When the etch reaction CuCl(s) + CH3COOH(g) → Cu(CH3COO)(g) + HCl(g) of CuCl bulk (F-43m) is calculated with rev-vdW-DF2//r2SCAN+rVV10 (remark: only r2SCAN+rVV10 has a lab check's verdict), the overall reaction energy per atom removed is 2.95 eV.
We ran RPBE//r2SCAN+rVV10 on the reaction Zr* + 4 F* + HCl(g) → Zr vacancy + ZrF3Cl(g) + HF(g) at a top Zr atom (originally bonded to 6 F) on β-ZrF4(100) (1.54 nm² cell) (remark: r2SCAN+rVV10 missed its lab check on which materials etch) and found that its overall reaction energy per atom removed is 0.88 eV.
We ran r2SCAN+rVV10 on the etch reaction Rh(s) + 2 HCOOH(g) → Rh(HCOO)2(g) + H2(g) of Rh bulk crystal (Fm-3m) and found that its overall reaction energy per atom removed is 2.99 eV.
We ran RPBE//r2SCAN+rVV10 on the reaction Cu* + CH3COOH(g) → Cu(CH3COO)(g) + 0.5 H2(g) at the added Cu atom (originally bonded to 3 Cu) on adatom on Cu(111) (1.37 nm² cell) (remark: not checked against measurements) and found that its overall reaction energy per atom removed is 1.71 eV.
We ran HSE06-D3(BJ)//r2SCAN+rVV10 on the reaction Pb* + 2 F* + Si(CH3)3(OCH3)(g) → Pb vacancy + PbF(OCH3)(g) + SiF(CH3)3(g) at a top Pb atom (originally bonded to 7 F) on β-PbF2(111) (1.35 nm² cell) (remark: r2SCAN+rVV10 missed its lab check on which materials etch; the vacancy's form may be peculiar to r2SCAN+rVV10) and found that its overall reaction energy per atom removed is 3.12 eV.
When the reaction In* + 3 F* + 2 Ga(NMe2)3(g) → In vacancy + InF(NMe2)2(g) + 2 GaF(NMe2)2(g) at a top In atom (originally bonded to 3 O and 3 F) on F-covered bixbyite In₂O₃(111) with 3.4 F atoms per nm² (1.78 nm² cell) is calculated with ωB97M-V//r2SCAN+rVV10 (remark: r2SCAN+rVV10 missed its lab check on which materials etch), the overall reaction energy per atom removed is 6.23 eV.
We ran HSE06-D3(BJ)//r2SCAN+rVV10 on the reaction Hf* + 4 F* + 2 Si(CH3)3(OCH3)(g) → Hf vacancy + HfF2(OCH3)2(g) + 2 SiF(CH3)3(g) at a top Hf atom (originally bonded to already come out onto the surface, 6.3 Å from its site, and has 6 F) on fluorinated m-HfO₂(1̄11) with 18.3 F/nm² (in a rebuilt form of the surface, 1.31 nm² cell) (remark: r2SCAN+rVV10 missed its lab check on which materials etch; the surface has many rebuilt forms, and lower ones may exist; the surface is metastable, as it has a lower form) and found that its overall reaction energy per atom removed is 2.34 eV.
We ran rev-vdW-DF2//r2SCAN+rVV10 on the reaction Al* + 3 F* + Hacac(g) → Al vacancy + AlF2(acac)(g) + HF(g) at a top Al atom (originally bonded to 4 F and 2 O) on amorphous AlOF (in a rebuilt form of the surface, 1.39 nm² cell) (remark: r2SCAN+rVV10 missed its lab check on which materials etch; one site of one small amorphous model) and found that its overall reaction energy per atom removed is 3.63 eV.
We ran RPBE//r2SCAN+rVV10 on the reaction Sn* + 4 F* + 3 SiCl4(g) → Sn vacancy + SnFCl3(g) + 3 SiFCl3(g) at a top Sn atom (originally bonded to 5 O and 1 F) on fluorinated rutile SnO2(110), with 9.3 F per nm² (1.29 nm² cell) (remark: r2SCAN+rVV10 missed its lab check on which materials etch; sensitive to the slab's thickness) and found that its overall reaction energy per atom removed is 0.22 eV.
When the reaction Al* + 3 F* + 3 HNMe2(g) → Al vacancy + Al(NMe2)3(g) + 3 HF(g) at a top Al atom (originally bonded to 5 F) on amorphous AlF3 (1.39 nm² cell) is calculated with rev-vdW-DF2//r2SCAN+rVV10 (remark: r2SCAN+rVV10 missed its lab check on which materials etch; one site of one small amorphous model), the overall reaction energy per atom removed is 6.71 eV.
When the etch reaction MgO(s) + 2 HCl(g) + 2 NH3(g) → MgCl2(NH3)2(g) + H2O(g) of MgO bulk (Fm-3m) is calculated with r2SCAN+rVV10, the overall reaction energy per atom removed is -0.94 eV.
We ran r2SCAN+rVV10 on the reaction Al* + 3 F* + 2 HI(g) → Al vacancy + AlFI2(g) + 2 HF(g) at a top Al atom (originally bonded to 2 O and 2 F) on a-Al₂O₃ with an areal fluorine density of 7.2×10¹⁴ cm⁻² (1.11 nm² cell) (remark: this method missed its lab check on which materials etch; one patch of a glass that a learned potential made; the surface is metastable, as it has a lower form) and found that its overall reaction energy per atom removed is 3.96 eV.
When the reaction Zn* + 2 F* + SiCl4(g) → Zn vacancy + ZnFCl(g) + SiFCl3(g) at a top Zn atom (originally bonded to 5 F) on ZnF₂(110) slab (1.65 nm² cell) is calculated with HSE06-D3(BJ)//r2SCAN+rVV10 (remark: r2SCAN+rVV10 missed its lab check on which materials etch), the overall reaction energy per atom removed is 2.42 eV.
We ran rev-vdW-DF2//r2SCAN+rVV10 on the reaction Zr* + 4 F* + 3 CH4(g) → ZrF(CH3)3(g) + 3 HF(g) at the added Zr atom (originally bonded to 6 F) on β-ZrF4(100) with one added ZrF4 unit (1.54 nm² cell) (remark: r2SCAN+rVV10 missed its lab check on which materials etch) and found that its overall reaction energy per atom removed is 8.63 eV.
When the reaction Hf* + 4 F* + HBr(g) → Hf vacancy + HfF3Br(g) + HF(g) at a top Hf atom (originally bonded to already come out onto the surface, 6.3 Å from its site, and has 6 F) on fluorinated m-HfO₂(1̄11) with 18.3 F/nm² (in a rebuilt form of the surface, 1.31 nm² cell) is calculated with ωB97M-V//r2SCAN+rVV10 (remark: r2SCAN+rVV10 missed its lab check on which materials etch; the surface has many rebuilt forms, and lower ones may exist; the surface is metastable, as it has a lower form), the overall reaction energy per atom removed is 3.12 eV.
We ran RPBE//r2SCAN+rVV10 on the etch reaction SnF4(s) + 2 HNMe2(g) → SnF2(NMe2)2(g) + 2 HF(g) of bulk SnF4 (I4/mmm) (remark: only r2SCAN+rVV10 has a lab check's verdict) and found that its overall reaction energy per atom removed is 1.32 eV.
We ran rev-vdW-DF2//r2SCAN+rVV10 on the reaction Mo* + 3 Hacac(g) → Mo(acac)3(g) + 1.5 H2(g) at the added Mo atom (originally bonded to 4 Mo) on adatom on Mo(110) (1.75 nm² cell) (remark: not checked against measurements) and found that its overall reaction energy per atom removed is -1.22 eV.
We ran ωB97M-V//r2SCAN+rVV10 on the etch reaction GaF3(s) + 2 NH3(g) → GaF3(NH3)2(g) of bulk GaF3 (R-3c) (remark: only r2SCAN+rVV10 has a lab check's verdict) and found that its overall reaction energy per atom removed is 0.14 eV.
We ran HSE06-D3(BJ)//r2SCAN+rVV10 on the etch reaction SrF2(s) + pyridine(g) → SrF2(py)(g) (py = pyridine) of SrF₂ bulk (Fm-3m) (remark: only r2SCAN+rVV10 has a lab check's verdict) and found that its overall reaction energy per atom removed is 3.62 eV.
We ran rev-vdW-DF2//r2SCAN+rVV10 on the reaction Ga* + 3 F* + 3 Hacac(g) → Ga vacancy + Ga(acac)3(g) + 3 HF(g) at a top Ga atom (originally bonded to 3 F and 2 O) on fluorinated (010)-oriented beta-phase Ga₂O₃, fluorine areal density 11.6×10¹⁴ cm⁻² (1.37 nm² cell) (remark: r2SCAN+rVV10 missed its lab check on which materials etch; the surface is metastable, as it has a lower form) and found that its overall reaction energy per atom removed is 3.08 eV.
We ran HSE06-D3(BJ)//r2SCAN+rVV10 on the reaction Y* + 3 F* + Sn(acac)2(g) → Y vacancy + YF2(acac)(g) + SnF(acac)(g) at a top Y atom (originally bonded to 8 F) on YF₃(010) slab (1.66 nm² cell) (remark: r2SCAN+rVV10 missed its lab check on which materials etch) and found that its overall reaction energy per atom removed is 4.88 eV.
When the etch reaction Ir(s) + 2 HCOOH(g) → Ir(HCOO)2(g) + H2(g) of Ir bulk crystal (Fm-3m) is calculated with rev-vdW-DF2//r2SCAN+rVV10 (remark: only r2SCAN+rVV10 has a lab check's verdict), the overall reaction energy per atom removed is 4.08 eV.
When the reaction Hf* + 4 F* + SiI4(g) → HfF3I(g) + SiFI3(g) at the added Hf atom (originally bonded to 6 F) on HfF₄(100) with a single extra HfF₄ formula unit (1.52 nm² cell) is calculated with r2SCAN+rVV10 (remark: this method missed its lab check on which materials etch), the overall reaction energy per atom removed is 1.86 eV.
We ran r2SCAN+rVV10 on the reaction Co* + 2 Cl* + CO(g) → CoCl2(CO)(g) at the added Co atom (originally bonded to 4 Cl) on CoCl2(10-14) with one added CoCl2 unit (1.49 nm² cell) (remark: not checked against measurements; another spin state is close in energy) and found that its overall reaction energy per atom removed is 0.62 eV.
We ran HSE06-D3(BJ)//r2SCAN+rVV10 on the reaction La* + 3 F* + HBr(g) → La vacancy + LaF2Br(g) + HF(g) at a top La atom (originally bonded to 9 F) on LaF₃(0001) slab (1.33 nm² cell) (remark: r2SCAN+rVV10 missed its lab check on which materials etch) and found that its overall reaction energy per atom removed is 5.72 eV.
We ran HSE06-D3(BJ)//r2SCAN+rVV10 on the reaction Ni* + 2 Cl* + DME(g) → Ni vacancy + NiCl2(DME)(g) (DME = 1,2-dimethoxyethane) at a top Ni atom (originally bonded to 5 Cl) on NiCl2(10-14) (1.44 nm² cell) (remark: not checked against measurements) and found that its overall reaction energy per atom removed is 1.94 eV.
When the reaction In* + 3 F* + 3 CH3OH(g) → In vacancy + In(OCH3)3(g) + 3 HF(g) at a top In atom (originally bonded to 6 F) on InF₃(011̄2) slab (1.17 nm² cell) is calculated with ωB97M-V//r2SCAN+rVV10 (remark: r2SCAN+rVV10 missed its lab check on which materials etch), the overall reaction energy per atom removed is 5.97 eV.
We ran ωB97M-V//r2SCAN+rVV10 on the etch reaction 1/2 Y2O3(s) + 3 HCl(g) + TMEDA(g) → YCl3(TMEDA)(g) + 1.5 H2O(g) (TMEDA = tetramethylethylenediamine) of Y₂O₃ bulk (Ia-3) (remark: only r2SCAN+rVV10 has a lab check's verdict) and found that its overall reaction energy per atom removed is -1.25 eV.
When the reaction Sc* + 3 F* + 3 Sn(acac)2(g) → Sc vacancy + Sc(acac)3(g) + 3 SnF(acac)(g) at a top Sc atom (originally bonded to 5 F) on fivefold-coordinated site on ScF₃(100) (1.62 nm² cell) is calculated with HSE06-D3(BJ)//r2SCAN+rVV10 (remark: r2SCAN+rVV10 missed its lab check on which materials etch; the vacancy's form may be peculiar to r2SCAN+rVV10), the overall reaction energy per atom removed is 3.81 eV.
We ran ωB97M-V//r2SCAN+rVV10 on the etch reaction MgF2(s) + 2 CO(g) → MgF2(CO)2(g) of bulk MgF2 (P42/mnm) (remark: only r2SCAN+rVV10 has a lab check's verdict) and found that its overall reaction energy per atom removed is 3.41 eV.
When the etch reaction MgCl2(s) + THF(g) → MgCl2(THF)(g) of MgCl₂ bulk (R-3m) is calculated with HSE06-D3(BJ)//r2SCAN+rVV10 (remark: only r2SCAN+rVV10 has a lab check's verdict), the overall reaction energy per atom removed is 1.47 eV.